Simulation summary

With SOGGA, we obtain for the (001) surface of BrI2La [P2_1/m, monoclinic] (d_slab = 15.0 Å) an electron affinity (EA) of 3.89 eV.
Calculations on the (110) surface of AlCoIrMg [F-43m, cubic] (d_slab = 8.4 Å) with PBEsol yield a vacuum work function of 4.35 eV.